Calculated properties

formula & space group & system & theory & remark & result \\
\hline
polar orthorhombic (Pca21) Hf0.25Zr0.75O2 with Mg on 6.25% of the cation sites and compensating vacancies on 3.12% of the O sites & - & stress-free, one quasi-random Zr23Hf7Mg2O62 cell, uniform polarization reversal through the tetragonal structure & r2SCAN+rVV10 & - & volume per cation at the transition state 33.47 Å3; theoretical VBM–CBM gap (at the transition state) 4.38 eV \\
clean NiAl(110) surface & - & ordered monolayer of the carboxylic acid C13H10O2 (R-COOH → RCOO* + ½ H2, R = biphenyl-4-yl), 3.46 molecules per nm², 2 per cell & optB88-vdW on rev-vdW-DF2 geometries & this kind of calculation missed its lab check; such changes were mostly too negative; noisy by about 0.05 eV & coating-induced work function change -1.74 eV \\
adsorbate-free Cu(100) surface & - & ordered monolayer of the thiol C11H22S (R-SH → RS* + ½ H2, R = undec-10-enyl), 3.94 molecules per nm², 1 per cell & r2SCAN+rVV10 on rev-vdW-DF2 geometries & this kind of calculation missed its lab check; without the metal adatoms that real thiolates bind; such changes were mostly too negative & coating-induced work function change -1.23 eV \\
S on N's site with added H near the interface of Si3N4 on the polar faces of GaN & - & 3.9 Å into the GaN from interface 1, the Ga face, (0001), of GaN against Si3N4 & TASK & one site in one model; shallow levels aren't counted & equilibrium charge state with EF = E_VBM of GaN 2 e; charge state with the lowest formation energy for EF at the CBM of GaN 0.00 e \\
bare (001) surface of C54-TiSi2 & - & Cl atom (bonded to Mo, and to Ti of the surface; one of 3 alike) of intact adsorbed MoOCl4, coverage 0.64 per nm² & RPBE ΔSCF on r2SCAN+rVV10 geometries & not checked against measurements; the thin slab distorts; the surface is metastable, as it has a lower form; partly dissociated, with a bond stretched by over 18%; at best metastable, as a reacted form is lower & ΔBE(Cl 2p3/2) vs. Cl bonded to Mo in MoOCl4(g) (adsorbate-free surface work function Φ added) -3.50 eV \\
Si(110) with H beyond one per top Si atom, the excess being 9.6 per nm² & - & recoil ejection of SiH3 from the surface, kick along the outward normal to the group SiH3 as a whole, which has 1 Si-Si bond to the surface and whose Si lies 2.44 Å below the highest atom, 1.25 nm² cell at 0 K & r2SCAN & this method missed its lab check on differences between elements' cohesive energies & neutral SiH3 removal energy at frozen geometry 3.18 eV \\
V_O with added N near the a-HfO2/a-In3GaZn2O8 interface & - & 6.4 Å into the amorphous In3GaZn2O8 from interface 1 & TASK & one site in one model; a metastable level in HSE06; the glass itself may hold the carrier; the defect moves or rebonds away from this site; includes a wider rearrangement of the stack; its depth differs with its charge; the same calculation in HSE06 missed its lab check & Et − Ev (+4/+3), a-In3GaZn2O8 0.07 eV \\
[Cd(C2H4NO2)(OH)(H2O)4] in water & - & octahedral, singlet, ligand bound by 1 amine N; ligand, in any protonation state: glycinate & B3LYP-D4/C-PCM with no outer waters & - & highest ν_harm 3835 cm⁻¹ \\
amorphous Ga-Zn-O with Ga:Zn = 1:2 & - & O atom (bonded to 1 Ga and 2 Zn; 2.71 Å from the defect) at an O vacancy holding one H (charge +1; as H on metal; the missing O was bonded to 1 Ga and 3 Zn; nearest metals Ga at 1.7 Å, Zn at 2.2 Å, Zn at 2.3 Å, Zn at 2.6 Å and Zn at 3.4 Å) & HSE06 on r2SCAN geometries & such values missed their lab check; a learned potential made the glass & ¹⁷O NMR quadrupolar coupling parameter C_Q 4.34 MHz \\
conversion of surface-bound WOF4 and Si(CH3)3 into surface-bound WOF3 and SiF(CH3)3 on W(110) & - & - & RPBE//rev-vdW-DF2 & this method puts whole depositions too far uphill & reaction energy for separately adsorbed reactants and products -0.85 eV \\
cubic Y2O3 & Ia-3 & F on O's site next to Ge on Y's site, in its lowest form at each charge & r2SCAN & its two charges lie on unlike sites or axes; not checked against measurements & transition level ε(+2/0) measured from the VBM 2.55 eV; rate of change with pressure of ET − EV for the (+2/0) level 43 meV/GPa; d(EC − ET)/dp, +2/0 level -16 meV/GPa \\
interstitial B at the Σ3 (112)[1-10] symmetric tilt grain boundary in L12 Al3Sc & - & 1.22 solute atoms per nm² & r2SCAN & - & minimum B-Al distance 2.13 Å; minimum B-Sc distance 2.63 Å; additional expansion perpendicular to the boundary plane vs. the clean boundary 0.09 Å \\
amorphous Ga2O3 & - & O atom (neighbours Ga at 1.88 Å (which has 4 O), Ga at 1.91 Å (3 O), Ga at 1.95 Å (4 O); 2.7 Å from the defect) at an O vacancy holding one H (charge 0; as H on metal; the missing O was bonded to 3 Ga; nearest metals Ga at 1.9 Å, Ga at 2.1 Å, Ga at 2.1 Å, Ga at 3.1 Å and Ga at 3.6 Å) & r2SCAN & a learned potential made the glass; this form is never the stable one in HSE06 & s-projected atomic spin population (PAW sphere) 0.014 electrons; p-orbital spin population in the atom's PAW sphere 0.038 electrons \\
Sc in place of one Pd atom 4.5 Å below the Pd(111) surface & - & - & RPBE on rescaled rev-vdW-DF2 geometries & the same calculation in rev-vdW-DF2 missed its lab check on pure metals & ΔE_sub (Sc from Sc(s), Pd to Pd(s)) -3.66 eV \\
the gas-phase dissociative ionization e⁻ + Co(CO)(NO)(PMe3) → Co(CO)(PMe3) + NO⁺ + 2 e⁻ & - & - & PBE0-D3(BJ)//ωB97X-D3(BJ) & not checked against measurements & 0 K thermochemical threshold energy 11.59 eV \\
interstitial-type O defect near the interface of a monoclinic HfO2(001) layer on non-crystalline SiO2 & - & 5.5 Å into the amorphous SiO2 from interface 1, bonded to 1 O at charge +2, bonded to 2 Si at charge -2 & HISS & one site in one model; includes a wider rearrangement of the stack; the defect moves or rebonds away from this site; not converged with the cell's size; its depth differs with its charge; the same calculation in HSE06 missed its lab check & (+2/-2) charge transition level above the VBM of monoclinic HfO2 2.59 eV \\
aqueous cleavage of the Ga-O bond of Ga(OH)2(H2O)-OSn(OH)3 (a cluster model of an oxide of In, Ga, Zn or Sn, such as IGZO or ITO) by H2O2 (keeping its O-O bond) & - & 3 further explicit waters, etchant at 1 mol/L, a path on which the metal first binds the new group & r2SCAN-D4/SMD//B3LYP-D4 & this method missed its lab check; the metal has fewer neighbors than in many solids, so may react far more easily than its film; the metal may hold too few waters; ωB97M-V's barriers on metals are below measured ones; forms with a further bridge, which can be much lower, were left out & overall free-energy barrier ΔG‡ (25 °C, largest climb from the reactants or any earlier minimum) 41.5 kJ/mol; common logarithm of the transition-state theory (TST) rate per bond per second in 1 molar etchant at 25 °C 5.5 \\
GeO2 in the amorphous state & - & reaction Ge-O + CH3OH → Ge-OCH3 + H-O of one molecule with one Ge-O bond, mean over 3 typical bonds & r2SCAN on r2SCAN+rVV10 geometries & barely checked against measurements; a learned potential made the glass; probably about 0.2 eV too low, to judge by coupled cluster on molecules; at some sites the attacked bond doesn't fully break; at some sites a higher saddle may lie on the way & TS energy (relative to the isolated molecule and bare glass) 1.21 eV \\
ZnTe & - & hydrogen in an interstitial position, charge -1, C2v symmetry, local vibrational mode: the highest of 4, an asymmetric Zn-H-Zn stretch & r2SCAN & - & harmonic vibrational frequency 1375 cm⁻¹; harmonic mode frequency ω (64-site supercell, Brillouin zone sampled at one point) 1402 cm⁻¹; harmonic vibrational frequency of the deuterated defect (H → D) 975 cm⁻¹ \\
orthorhombic HfO2 & Pca21 & pair made of hydrogen in an interstitial position and a lanthanum dopant on a hafnium site, charge +1, spin 1/2, about C1 symmetry, nucleus: La with 8 O at 2.25 to 2.91 Å and 1 H at 2.87 Å, part of the defect, 2.3 Å from the atom with the most spin & DD-PBE0 on HSE06 geometries & a lower, rearranged state exists; the electron may be partly the host's own & atomic spin population (Voronoi partitioning) 0.034 electrons \\
MeOH adsorbed on fluorinated wurtzite ZnO(0001), with 5.6 bridging F per nm² & - & coverage 0.92 per nm², intact & r2SCAN+rVV10 & the slab has an unscreened polarization field; a bond of the surface opens & shortest O_ads–Zn_surf bond distance 2.01 Å; length of the shortest O-H···F H-bond, measured from the adsorbate H atom to the acceptor 1.45 Å; largest-magnitude change in O-H bond length on adsorption (signed) 0.064 Å; largest-magnitude change in C-O bond length on adsorption (signed) 0.013 Å; largest-magnitude change in C-H bond length on adsorption (signed) -0.005 Å \\
a-InGaZnO4 (cooling rate 3 K/ps) & - & In atom (bonded to 7 O at 2.17 to 2.52 Å), defect-free, quenched sample 6 & LAK on r2SCAN geometries & such values missed their lab check, which had only other elements; a learned potential made the glass & ¹¹⁵In quadrupolar coupling constant C_Q -189 MHz \\
pristine α-Al2O3(1-102) & - & etch step CHF3(g) → CHF2 (on 1 Al and 1 O) + F (on 1 Al) (CHF3 breaking its C-F bond), 1.22 nm² cell & transition-state theory on rev-vdW-DF2//r2SCAN+rVV10 & not checked against measurements & log base 10 of the number of barrier crossings per second per open site from the gas at 25 °C and 1 Torr -10.6; log base 10 of the number of barrier crossings per second per open site from the gas at 250 °C and 1 Torr -5.6; log base 10 of the number of barrier crossings per second per open site from the gas at 600 °C and 1 Torr -2.7; log10 of the elementary-step rate constant in s⁻¹ from the adsorbed state at T = 25 °C -8.5; log10 of the elementary-step rate constant in s⁻¹ from the adsorbed state at T = 250 °C 0.6; log10 of the elementary-step rate constant in s⁻¹ from the adsorbed state at T = 600 °C 5.5 \\
the gas-phase protolysis SiH(N(CH3)2)3 + HCl → SiCl(N(CH3)2)3 + H2 & - & - & transition-state theory with Eckart tunneling on r2SCAN-D4//ωB97X-D3(BJ) & the same calculation in ωB97M-V missed its lab check on rates & log₁₀ of the rate coefficient in cm³ molecule⁻¹ s⁻¹ at 100 °C in the high-pressure limit -27.0; log₁₀ of the rate coefficient in cm³ molecule⁻¹ s⁻¹ at 200 °C in the high-pressure limit -24.0; log₁₀ of the rate coefficient in cm³ molecule⁻¹ s⁻¹ at 300 °C in the high-pressure limit -22.1; log₁₀ of the rate coefficient in cm³ molecule⁻¹ s⁻¹ at 400 °C in the high-pressure limit -20.7 \\
hydroxylated (101) face of α-cristobalite SiO2 with 4.9 OH nm⁻² present as single silanols & - & band of the skeletal bend at C bonded to three C and Ru (mixed with the C-C stretch of CH3 bonded to C; the highest in wavenumber of 4 such; one mode per cell) at the reacting site after the step O-H* + Ru(EtCp)(dmpd) → O-Ru(dmpd)* + EtCpH (dmpd = 2,4-dimethylpentadienyl), 1.6 nm² cell & rev-vdW-DF2 & such values missed their lab check in r2SCAN+rVV10; the product may have lower forms & harmonic frequency 849 cm⁻¹ \\
Ag diffusion along the coincidence interface of Cu(111) with bcc Ta(110) & - & matched at 14:10 surface cells, rotated by 10.2°, Ta strained by 3.1% and -2.7% & r2SCAN & this method missed its lab check; an idealized interface & segregation energy relative to the most stable site in bulk Cu (negative = favourable) -0.17 eV \\
Pb2ZrTiO6 & R3m & Ir on Ti's site & r2SCAN & - & nearest-neighbour distance dNN of Ir (neighbour: O), charge -5 2.01 Å; off-center distance of the Ir dopant, charge state -5 1.26 Å \\
(10-14) surface of MnCl2 & - & reaction Mn* + 2 Cl* + HCOOH(g) → Mn vacancy + MnCl(HCOO)(g) + HCl(g) at a top Mn atom (originally bonded to 5 Cl), 1.58 nm² cell & ωB97M-V//r2SCAN+rVV10 & r2SCAN+rVV10 missed its lab check on which materials etch & overall reaction energy, normalised to the number of atoms removed 3.25 eV \\
HfZrO4 & Pc & pair made of a magnesium dopant on a hafnium site and a fluorine dopant on an oxygen site, polar orthorhombic phase, Hf and Zr in alternate (001) planes, charge 0, spin 1/2, on the O site with 1 Hf and 2 Zr at a mean 2.11 Å, about C1 symmetry, nucleus: Hf with 7 O at 2.02 to 2.26 Å, 2.26 Å from the atom with the most spin & HSE06 & this charge is never the stable one; the isotropic part lacks core polarization & isotropic component of the ¹⁷⁷Hf hyperfine tensor -14.9 MHz; axial part (A∥ − A_iso)/2 of the ¹⁷⁷Hf hyperfine tensor -0.58 MHz \\
InAl3P4 & P-43m & vanadium (V, which isn't a vacancy) on Al's site, an ordered alloy & r2SCAN with HSE06 band edges & less sure for a partly filled d or f shell; the host's gap may be too narrow; this method missed its lab check & transition level ε(+1/0) measured from the VBM 0.49 eV; transition level ε(+1/0) measured down from the CBM 1.91 eV; transition level ε(0/-1) measured from the VBM 1.99 eV; transition level ε(0/-1) measured down from the CBM 0.41 eV \\
the aqueous conversion of [Mo(H3SiO4)(OH)3(H2O)] (trigonal bipyramidal, triplet, ligand bound by 1 O, protonated at O ×3) to [Mo(H3SiO4)(OH)3(H2O)2] (octahedral, triplet, ligand bound by 1 O, protonated at O ×3) & - & balanced by liquid water; ligand, in any protonation state: silicate & r2SCAN-D4/SMD//B3LYP-D4 with no outer waters & not checked against measurements & standard ΔG at 25 °C 0.3 kJ/mol \\
cubic Dy2O3 & - & silver dopant on a dysprosium site, on the 8a site with 6 O neighbours at a mean 2.28 Å & DD-RSH-CAM & - & E_ZPL (electron capture, initial charge -1) 3.43 eV; structural relaxation energy after a defect of charge -1 captures an electron 1.46 eV; average phonon energy for electron capture in charge state -1 57 meV; lower bound on the HR factor for electron capture at charge -1 25.7; classical barrier for electron capture by multiphonon emission at a center of charge -1 0.67 eV; emission peak energy for radiative electron capture in charge state -1 1.98 eV \\